Simulation summary

formula	symmetry	theory	result
cobalt monosilicide (CoSi)	Pnma, orthorhombic	HSE06	V/N 11.1 Å³ per atom
MoIrCo2	Ama2	PBEsol	computed energy gap 0.00 eV